Calculated properties

When Sc2HfN3 (scandium hafnium nitride) in P-3m1, no. 164 is calculated with r²SCAN, the density is 7.52 g/cm³, the energy above competing phases is 13 meV/atom, the cohesive energy is 6.95 eV/atom and the states at Fermi level is 0.17 per eV per atom.
When MgCd3S4 (magnesium cadmium sulfide) in P-43m, no. 215 is calculated with r2SCAN+rVV10, the density is 4.18 g/cm³, the energy above competing phases is 17 meV/atom and the cohesive energy is 3.25 eV/atom.
When Sc5SiS4 in I4/m, no. 87 is calculated with r²SCAN, the density is 3.46 g/cm³, the energy above competing phases is 2 meV/atom, the cohesive energy is 5.54 eV/atom and the states at Fermi level is 0.40 per eV per atom.
When Ca2CoTaO6 (calcium cobalt tantalum oxide) in P21/m, no. 11 is calculated with GGA-PBEsol, the density is 6.29 g/cm³ and the energy above competing phases is 63 meV/atom.
We ran r²SCAN on Sr3LaMn2O8 (strontium lanthanum manganese oxide) in Amm2, no. 38 and found that its density is 5.76 g/cm³, its energy above competing phases is -12 meV/atom, its cohesive energy is 5.67 eV/atom and its states at Fermi level is 0.06 per eV per atom.
When intermetallic Y2Ni2Ga in Immm, no. 71 is calculated with r²SCAN, the density is 6.60 g/cm³, the energy above competing phases is -11 meV/atom, the cohesive energy is 4.63 eV/atom and the states at Fermi level is 0.57 per eV per atom.
When antifluorite Rb2S in Fm-3m is calculated with r²SCAN, the density is 2.87 g/cm³, the energy above competing phases is -410 meV/atom and the cohesive energy is 2.70 eV/atom. In the lab, it shows a density of 2.91 g/cm³ (293 K) and a cohesive energy of 191.1 kcal/mol (experimental atomization energy per formula unit).
When CaPt in Cmcm is calculated with r²SCAN, the density is 8.58 g/cm³, the cohesive energy is 4.82 eV/atom and the states at Fermi level is 0.131 per eV per atom.
When Ba3Lu2MoO9 in P-3m1 is calculated with r²SCAN, the density is 7.42 g/cm³, the energy above competing phases is -21 meV/atom and the cohesive energy is 6.27 eV/atom.
When Sr2NiUO6 (strontium nickel uranium oxide) in P21/c, no. 14 is calculated with r2SCAN+U, the density is 6.92 g/cm³ and the energy above competing phases is 21 meV/atom.
When Zr3TaC3N in R3m, no. 160 is calculated with r²SCAN, the density is 8.53 g/cm³, the energy above competing phases is 9 meV/atom, the cohesive energy is 7.79 eV/atom and the states at Fermi level is 0.23 per eV per atom.
We ran r²SCAN on Sc4N3 in R-3m and found that its density is 3.94 g/cm³, its energy above competing phases is 12 meV/atom, its cohesive energy is 6.22 eV/atom and its states at Fermi level is 0.25 per eV per atom.
When Rb2In2As2O in C2/m, no. 12 is calculated with r2SCAN+rVV10, the density is 4.98 g/cm³, the energy above competing phases is -20 meV/atom and the cohesive energy is 3.20 eV/atom.
We ran r²SCAN on spinel Ni2GeO4 and found that its density is 6.07 g/cm³, its energy above competing phases is -47 meV/atom and its cohesive energy is 5.01 eV/atom.
We ran r²SCAN on Be2SnGeP4 in I-4 and found that its density is 3.70 g/cm³, its energy above competing phases is 15 meV/atom and its cohesive energy is 3.84 eV/atom.
We ran r²SCAN on intermetallic CaPr2Sn2 in P4/mbm, no. 127 and found that its density is 5.88 g/cm³, its energy above competing phases is 9 meV/atom and its states at Fermi level is 0.41 per eV per atom.
When Ge5Te6 in R-3m, no. 166 is calculated with r2SCAN+rVV10, the density is 6.31 g/cm³, the energy above competing phases is 24 meV/atom, the cohesive energy is 3.25 eV/atom and the states at Fermi level is 0.50 per eV per atom.
We ran r²SCAN on ZrMn4Si2 (zirconium manganese silicide) in P42/mnm, no. 136 and found that its density is 6.14 g/cm³, its energy above competing phases is 39 meV/atom, its cohesive energy is 4.44 eV/atom and its states at Fermi level is 0.49 per eV per atom.
When TlMn2Se4 in P2/m is calculated with r²SCAN, the density is 5.78 g/cm³, the energy above competing phases is 15 meV/atom, the cohesive energy is 3.33 eV/atom and the states at Fermi level is 0.42 per eV per atom.
When PrGeO in R-3m, no. 166 is calculated with r²SCAN, the density is 6.42 g/cm³ and the energy above competing phases is -19 meV/atom.
When MgZnSi2P4 in I-4, no. 82 is calculated with r²SCAN, the density is 2.81 g/cm³, the energy above competing phases is 16 meV/atom and the cohesive energy is 3.71 eV/atom.
When In2GeS4 in C2/m, no. 12 is calculated with r²SCAN, the density is 4.57 g/cm³, the energy above competing phases is 80 meV/atom and the cohesive energy is 3.48 eV/atom.
We ran r²SCAN on intermetallic LaPd2Ga3 in P6/mmm, no. 191 and found that its density is 8.47 g/cm³, its energy above competing phases is 20 meV/atom, its cohesive energy is 4.24 eV/atom and its states at Fermi level is 0.38 per eV per atom.
We ran r²SCAN on GdIrSi3 (gadolinium iridium silicide) in I4mm, no. 107 and found that its density is 8.38 g/cm³, its energy above competing phases is -21 meV/atom, its cohesive energy is 5.86 eV/atom and its states at Fermi level is 0.27 per eV per atom.
When Mg2CdSeS2 in Cmc21, no. 36 is calculated with r2SCAN+rVV10, the density is 3.45 g/cm³, the energy above competing phases is 59 meV/atom and the cohesive energy is 3.62 eV/atom.
When Ca2VCl6 (calcium vanadium chloride) in C2/m, no. 12 is calculated with r2SCAN+U+rVV10, the density is 2.49 g/cm³ and the energy above competing phases is 41 meV/atom.
When CsInTe2 (cesium indium telluride) in I4/mcm, no. 140 is calculated with r²SCAN, the density is 5.15 g/cm³ and the cohesive energy is 2.83 eV/atom.
We ran r²SCAN on ZnBeTe2 in I-42d and found that its density is 5.37 g/cm³ and its energy above competing phases is 7 meV/atom.
We ran r²SCAN on Pb2Ti3O8 (lead titanium oxide) in Cmc21, no. 36 and found that its density is 6.13 g/cm³, its energy above competing phases is 82 meV/atom and its cohesive energy is 5.91 eV/atom.
When MgAl2O4 spinel is calculated with r²SCAN, the density is 3.58 g/cm³, the energy above competing phases is -41 meV/atom and the cohesive energy is 6.15 eV/atom. Experiment gives it a density of 3.6 g/cm³ and a cohesive energy of 6.101 eV per atom.
We ran r²SCAN on intermetallic ThRh2In2 in Cmc21, no. 36 and found that its density is 10.45 g/cm³, its energy above competing phases is 7 meV/atom, its cohesive energy is 5.03 eV/atom and its states at Fermi level is 0.42 per eV per atom.
We ran HSE on zircon-type DyAsO4 and found that its density is 6.38 g/cm³ and its energy above competing phases is -216 meV/atom.